DFT results

With PBEsol on r2SCAN+rVV10 geometries, we obtain for a freestanding (100)-oriented ZrO₂ thin film 6 cation layers thick, cut from the ferroelectric orthorhombic Pca2_1 phase (1 Ca_Zr (top cation layer) + 1 V_O per 1×2 cell, cell area 51 Å², clean slab, polar axis ∥ [001]) (remark: not checked against measurements; the doped film is only metastable) a solution energy per calcium atom from rock-salt CaO, releasing monoclinic ZrO₂ of -0.256 eV per Ca and a change in vacuum-level offset upon doping (face nearer the dopants minus far face) of -0.68 eV.